PET-OMAD-S (machine-learned potential) predicts that W3MoTe7Se (Pm) (remark: doubtful: it includes the strain energy of another functional's geometry) has a ΔH_mix relative to W3MoTe8 (Pm) and W3MoSe8 (Pm) of 14.63 meV per atom.

GGA-PBE gives monoclinic W3MoTe4Se4 (Pm) (remark: doubtful: it includes the strain energy of another functional's geometry) a ΔH_mix relative to W3MoTe8 (Pm) and W3MoSe8 (Pm) of -6.078 meV per atom.

GGA-PBE gives monoclinic W3MoTe3Se5 (Pm) (remark: doubtful: it includes the strain energy of another functional's geometry) a ΔH_mix relative to W3MoTe8 (Pm) and W3MoSe8 (Pm) of -9.261 meV per atom.